Within PBEsol ΔSCF on r2SCAN+rVV10 geometries, a Si atom (in C8H21N2Si; bonded to H and 2 N, and to N of the surface) of reacted SiH2(NEt2)2 (split into C8H21N2Si (on N and Si) and H (on Si)) on clean β-Si3N4(0001) slab (surface coverage 0.67 nm⁻²) (remark: its lab check passed, but had no case like this; the surface is metastable, as it has a lower form; other products may be lower) is found to have a core-level Si 2p3/2 binding energy (from the vacuum level of the adsorbate-free surface, calibrated to one measured line) of 107.42 eV and a core-level Si 2p3/2 binding-energy shift (relative to the substrate's own line) of 0.69 eV.
A surface Si atom (bonded to 4 O, and to C of the adsorbate; 0.9 Å below the adsorbate-free surface's top heavy atom) beside intact adsorbed CH2 on α-quartz SiO2(0001) surface at a geminal hydroxyl coverage of 9.7 nm⁻² (surface coverage 0.70 nm⁻²) was studied in r2SCAN ΔSCF on r2SCAN+rVV10 geometries (remark: its lab check passed, but had no case like this; at best metastable, as a reacted form is lower), where its core-level Si 2p3/2 binding energy (from the vacuum level of the adsorbate-free surface, calibrated to one measured line) equals 108.01 eV, its core-level Si 2p3/2 binding-energy shift (relative to the substrate's own line) equals -0.68 eV, its initial-state part of the Si 2p3/2 shift (relative to the substrate's own line) equals -0.54 eV and its final-state (screening) part of the Si 2p3/2 shift (relative to the substrate's own line) equals -0.14 eV.
A Si atom (bonded to 3 H, and to Co and Si of the surface) of intact adsorbed SiH3 on Si-terminated bare CoSi2(111) surface (outermost trilayer Si-Co-Si) (surface coverage 0.91 nm⁻²) was studied in PBEsol ΔSCF on r2SCAN+rVV10 geometries (remark: its lab check passed, but had no case like this), where its core-level Si 2p3/2 binding energy (from the Fermi level, calibrated to one measured line) equals 99.95 eV and its core-level Si 2p3/2 binding-energy shift (relative to the substrate's own line) equals 0.38 eV.
Within PBEsol ΔSCF on r2SCAN+rVV10 geometries, a Si atom (in Cl5Si2; bonded to 3 Cl and Si) of the adsorbed product of the step O-H* + Si2Cl6 → O-Si(SiCl3)Cl2* + HCl (SiCl3 = trichlorosilyl) on hydroxylated wurtzite ZnO(10-10) with 3.0 terminal OH, 3.0 bridging OH and 3.0 H2O per nm² (surface coverage 0.75 nm⁻²) (remark: its lab check passed, but had no case like this; the product may have lower forms) is found to have a core-level Si 2p3/2 binding energy (from the vacuum level of the adsorbate-free surface, calibrated to one measured line) of 107.48 eV.
A Si atom (bonded to N and 3 C) of intact adsorbed SiMe3(NMe2) on pristine GaN (10-10) facet (surface coverage 1.01 nm⁻²) was studied in r2SCAN ΔSCF on r2SCAN+rVV10 geometries (remark: its lab check passed, but had no case like this; at best metastable, as a reacted form is lower), where its core-level Si 2p3/2 binding energy (from the vacuum level of the adsorbate-free surface, calibrated to one measured line) equals 106.18 eV.
Within HSE06 ΔSCF on r2SCAN+rVV10 geometries, a Si atom (in C4H12NSi; bonded to 2 H and N, and to O of the surface) of the adsorbed product of the step O-H* + SiH2(NEt2)2 → O-SiH2(NEt2)* + HNEt2 on hydroxylated monoclinic HfO2(-111) surface (2.3 terminal OH/nm², 2.3 bridging OH/nm²) (surface coverage 0.76 nm⁻²) (remark: its lab check passed, but had no case like this; the product may have lower forms) is found to have a core-level Si 2p3/2 binding energy (from the vacuum level of the adsorbate-free surface, calibrated to one measured line) of 106.22 eV.
Within r2SCAN ΔSCF on r2SCAN+rVV10 geometries, a Si atom (bonded to 4 Cl, and to O of the surface) of intact adsorbed SiCl4 on hydroxylated anatase TiO2(001) surface (4.7 terminal OH/nm²) (surface coverage 0.78 nm⁻²) (remark: its lab check passed, but had no case like this; the real surface's full reconstruction is left out) is found to have a core-level Si 2p3/2 binding energy (from the vacuum level of the adsorbate-free surface, calibrated to one measured line) of 108.79 eV.
Within PBEsol ΔSCF on r2SCAN+rVV10 geometries, a surface Si atom (bonded to 3 Si, and to Cl of the adsorbate; 0.2 Å above the adsorbate-free surface's top heavy atom) beside reacted SiCl4 (split into Cl3Si (on Si) and Cl (on Si)) on unpassivated Si(111) surface in the 2×2 adatom–rest-atom structure (surface coverage 0.65 nm⁻²) (remark: its lab check passed, but had no case like this; the real surface's full reconstruction is left out; other products may be lower) is found to have a core-level Si 2p3/2 binding energy (from the vacuum level of the adsorbate-free surface, calibrated to one measured line) of 105.13 eV and a core-level Si 2p3/2 binding-energy shift (relative to the substrate's own line) of 0.90 eV.